Calculated properties

Calculations on scandium iridium silicide (ScIr₂Si₂) (space group #139) with r²SCAN yield a density ρ of 10.33 g cm⁻³, a signed distance to the hull of all other phases (positive above) of -4 meV per atom, a crystal binding energy relative to isolated atoms of 6.58 eV atom⁻¹ and an electronic density of states at the Fermi level N(E_F) of 0.38 per eV per atom.